Calculated properties

monoclinic ZrO2 in P21/c, Co on Zr's site, charge -2, spin 3/2, about C1 symmetry, nucleus: O with 2 Zr at 1.99 to 2.07 Å and 1 Co at 2.10 Å, 2.1 Å from the atom with the most spin by r2SCAN on HSE06 geometries -> e²qQ/h for ¹⁷O -1.41 MHz, spin-up minus spin-down electron count in the atom's Voronoi cell 0.036 electrons
wurtzite ZnO in P63mc, Li on Zn's site next to Na on Zn's site, charge -1, spin 1/2, about C1 symmetry, nucleus: O with 4 Zn at 1.95 to 1.99 Å, 3.0 Å from the atom with the most spin by r2SCAN on HSE06 geometries -> e²qQ/h for ¹⁷O -0.60 MHz, spin-up minus spin-down electron count in the atom's Voronoi cell 0.036 electrons
sapphire (aluminum(III) oxide), Ta substituting for Al, charge -1, spin 3/2, about C3 symmetry, nucleus: O with 3 Al at 1.79 to 1.92 Å and 1 Ta at 2.11 Å, 2.11 Å from the atom with the most spin, mean of 3 alike by r2SCAN on HSE06 geometries -> e²qQ/h for ¹⁷O 2.11 MHz, spin-up minus spin-down electron count in the atom's Voronoi cell 0.137 electrons
monoclinic hafnium(IV) oxide, defect pair of the O self-interstitial and Ti substituting for Hf, charge +1, spin 1/2, about C1 symmetry, nucleus: O with 1 O at 1.36 Å and 3 Hf at 2.17 to 2.75 Å, part of the defect and with the most spin by PBEsol on HSE06 geometries (remark: the sign means little, as η is near 1) -> e²qQ/h for ¹⁷O 12.3 MHz
zircon-type hafnium(IV) silicate, defect pair of P substituting for Si and F substituting for O, charge -1, spin 1/2, about C1 symmetry, nucleus: O with 1 P at 1.78 Å and 2 Hf at 2.04 to 2.08 Å, 1.78 Å from the atom with the most spin by hybrid DFT (HSE06) (remark: this charge is never the stable one; the sign means little, as η is near 1) -> e²qQ/h for ¹⁷O -3.02 MHz, EFG asymmetry (Vxx − Vyy)/Vzz 0.93
ordered Hf0.5Zr0.5O2 in Pc, Pt substituting for Hf, polar orthorhombic phase, Hf and Zr in alternate (001) planes, charge -1, spin 1/2, about C1 symmetry, nucleus: O with 1 Hf at 2.03 Å and 2 Zr at 2.03 to 2.13 Å, 2.81 Å from the atom with the most spin by r2SCAN on HSE06 geometries -> e²qQ/h for ¹⁷O 0.89 MHz, spin-up minus spin-down electron count in the atom's Voronoi cell 0.024 electrons
low quartz (silicon(IV) oxide), Pb substituting for Si, charge -1, spin 1/2, about C1 symmetry, nucleus: O with 2 Si at 1.59 to 1.60 Å, 4.52 Å from the atom with the most spin by r2SCAN on HSE06 geometries -> e²qQ/h for ¹⁷O -4.91 MHz, spin-up minus spin-down electron count in the atom's Voronoi cell 0.011 electrons
bixbyite yttrium sesquioxide, Al substituting for Y, charge +2, spin 1, on the Y site with 6 O at a mean 2.28 Å, about C2 symmetry, nucleus: O with 4 Y at 2.22 to 2.38 Å, 2.74 Å from the atom with the most spin, mean of 2 alike by hybrid DFT (HSE06) (remark: the sign means little, as η is near 1) -> e²qQ/h for ¹⁷O -1.12 MHz, EFG asymmetry (Vxx − Vyy)/Vzz 0.96
MgO in Fm-3m, Ti on Mg's site next to a vacancy of O, charge 0, spin 1, about C4v symmetry, nucleus: O with 5 Mg at 2.08 to 2.12 Å and 1 Ti at 2.14 Å, 2.14 Å from the atom with the most spin, mean of 4 alike by r2SCAN on HSE06 geometries -> e²qQ/h for ¹⁷O 0.76 MHz, spin-up minus spin-down electron count in the atom's Voronoi cell 0.040 electrons
hexagonal germanium(IV) oxide, defect pair of Si substituting for Ge and Hf substituting for Ge, charge +1, spin 1/2, about C1 symmetry, nucleus: O with 1 Si at 1.60 Å and 1 Ge at 1.76 Å, 2.53 Å from the atom with the most spin by r2SCAN on HSE06 geometries (remark: HSE06, which gave the structure, may spread the hole too far) -> e²qQ/h for ¹⁷O -5.72 MHz, spin-up minus spin-down electron count in the atom's Voronoi cell 0.138 electrons